- clean Co(0001) surface, surface Co atom (bonded to 9 Co, and to Cl of the adsorbate; 0.1 Å above the adsorbate-free surface's top heavy atom; one of 4 alike) beside intact adsorbed WCl5, coverage 1.19 per nm²: PBEsol ΔSCF on r2SCAN+rVV10 geometries (remark: its lab check passed, but had no case like this; its calibration, in a metal, may not carry over; about the mean of a spin-split line) Co 2p3/2 binding energy (referenced to the Fermi level, calibrated to one measured line) 778.11 eV
- bare W(110), Co atom (bonded to 7 C, and to W of the surface) of intact adsorbed CoCp(CO)2, coverage 0.88 per nm²: r2SCAN ΔSCF on r2SCAN+rVV10 geometries (remark: its lab check passed, but had no case like this; its calibration, in a metal, may not carry over; at best metastable, as a reacted form is lower; less sure for a transition metal in a compound) Co 2p3/2 binding energy (referenced to the Fermi level, calibrated to one measured line) 779.26 eV
- bare AlN(10-10), Co atom (in C12H10Co2O6; bonded to 6 C) of reacted dicobalt hexacarbonyl tert-butylacetylene (rearranged), coverage 0.59 per nm²: r2SCAN ΔSCF on r2SCAN+rVV10 geometries (remark: its lab check passed, but had no case like this; its calibration, in a metal, may not carry over; other products may be lower; less sure, as electrons probably drifted into a level that the hole pulls down; less sure for a transition metal in a compound) binding energy E$_{b}$ of the cobalt 2p3/2 level with respect to the vacuum level of the surface without adsorbates (calibrated to one measured line) 785.89 eV
- clean Ir(111) surface, Co atom (bonded to N and 3 C) of intact adsorbed Co(CO)3(NO), coverage 0.98 per nm²: r2SCAN ΔSCF on r2SCAN+rVV10 geometries (remark: its lab check passed, but had no case like this; its calibration, in a metal, may not carry over; at best metastable, as a reacted form is lower; less sure for a transition metal in a compound) Co 2p3/2 binding energy (referenced to the Fermi level, calibrated to one measured line) 779.07 eV
- (111)-oriented CoSi$_{2}$ with a bare surface ending in the atomic planes Si, Co, Si, surface Co atom (bonded to 7 Si, and to Ti of the adsorbate; 0.6 Å below the adsorbate-free surface's top heavy atom) beside reacted TiI4 (split into I3Ti (on Co and Si) and I (on Co and Si)), coverage 0.91 per nm²: RPBE ΔSCF on r2SCAN+rVV10 geometries (remark: its lab check passed, but had no case like this; its calibration, in a metal, may not carry over; other products may be lower) Co 2p3/2 binding energy (referenced to the Fermi level, calibrated to one measured line) 778.48 eV